{"compound": "hydroxylated (-111) face of monoclinic-phase HfO₂ bearing 2.3 terminal and 2.3 bridging OH groups per square nanometer", "system": "C atom (in C12H30N4W; bonded to 3 H and N; C-N 1.47 Å; one of 3 alike) of reacted W(NtBu)2(NMe2)2 (turned into C12H31N4OW (with OH from the slab, on Hf and O)), adsorbed at an areal density of 0.57/nm²", "method": "r²SCAN+rVV10", "remark": "other products may be lower", "d_min(C–H) [angstrom]": 1.09, "max. C-H bond distance [angstrom]": 1.10, "vertical distance above the highest heavy atom of the adsorbate-free surface [angstrom]": 1.5}